Calculated properties

## sulvanite-type Cu₃VTe₄
an optimally tuned hybrid (PBE-based, with a spin-orbit correction) results
theoretical excess of the least direct gap over the band gap, by the optimally tuned hybrid: 0.31 eV

## LaMoO₃ in Pnma, #62, temperature: 300
r2SCAN+U results
remark: without scattering by spins
lattice thermal conductivity in its best direction at 300 K by the Boltzmann equation in r2SCAN+U: 5.41 W/(m K)
mean lattice thermal conductivity with one isotope of each element at 300 K by the Boltzmann equation in r2SCAN+U: 5.26 W/(m K)
lattice thermal conductivity along a at 300 K by the Boltzmann equation in r2SCAN+U: 5.25 W/(m K)
lattice thermal conductivity along b at 300 K by the Boltzmann equation in r2SCAN+U: 4.98 W/(m K)
lattice thermal conductivity along c at 300 K by the Boltzmann equation in r2SCAN+U: 5.41 W/(m K)

## Zr₃NbCo₈ in R3m, #160
r2SCAN results
largest atomic moment: 1.50 μB
magnetisation: 0.67 T
size of the spin polarisation at Fermi level: 32 %
lead of parallel spins over the best other order: 10 meV per magnetic atom

## Ta₂PdS₆ in C2/m, #12
vdW-DF3-opt2 results
density: 6.35 g/cm³
energy above competing phases: -22 meV/atom
states at Fermi level: 0.14 per eV per atom

## Cu₃Zr₃Te₈ in R-3m, #166
r2SCAN results
volume: 28 Å³ per atom

## LiRhGeO₄ in Imma, #74
DD-r2SCANH with spin-orbit coupling results
theoretical band gap: 4.5 eV

## ilmenite-type ZnTiO₃ in R-3, #148
HSE06 results
theoretical least direct gap: 4.88 eV
density: 5.19 g/cm³
energy above competing phases: 25 meV/atom
expt.: band gap 3.1 eV, density 5.12 g/cm³ (298 K)

## Ba8PdAu4 in R-3m
r2SCAN results
density: 5.68 g/cm³
energy above competing phases: 21 meV/atom
cohesive energy: 3.20 eV/atom
states at Fermi level: 0.68 per eV per atom

## PbTi2O6 in Pbcn
r2SCANh results
theoretical band gap: 3.2 eV

## Pr₃GaGe₃ in Imm2, #44
r2SCAN results
volume: 25 Å³ per atom

## Ra₂PrInSe₅ in Cmc2₁, #36
HSE06 with spin-orbit coupling where it matters results
remark: without spin-orbit coupling
mean electron effective mass: 0.25 electron masses

## Pd3Te8 in R-3
Eliashberg theory (on r2SCAN's linear response, with PBEsol's spin-orbit correction) results
Sommerfeld coefficient γ in r2SCAN, with any correction for spin-orbit coupling: 20.22 mJ/(mol K²)
superconducting temperature by anisotropic Eliashberg theory in r2SCAN, with any correction for spin-orbit coupling: 2.3 K
electron-phonon coupling λ: 0.64
superconducting temperature by isotropic Eliashberg theory: 2.1 K
spread of the superconducting gap over the Fermi surface in r2SCAN, with any correction for spin-orbit coupling: 46 %
London penetration depth without defects in r2SCAN, with any correction for spin-orbit coupling: 60 nm